PBEsol ΔSCF on r2SCAN+rVV10 geometries gives an O atom (bonded to H and C; donating an H bond to O) of intact adsorbed acetylacetone (enol) on monoclinic HfO2(001) after fluorination, with 7.6 F atoms/nm² in bridge sites (at a coverage of 0.95/nm²) (remark: its lab check passed, but had no case like this; one of several forms of this termination; the surface is metastable, as it has a lower form) a BE(O 1s) relative to E_vac of the surface prior to adsorption (single-line experimental calibration) of 539.55 eV and an O 1s CLS relative to the substrate component of 3.03 eV.